Computed values

r²SCAN+rVV10 predicts that Sr2TcO4 in I4/mmm has a cell volume per atom of 13.8 Å³ per atom.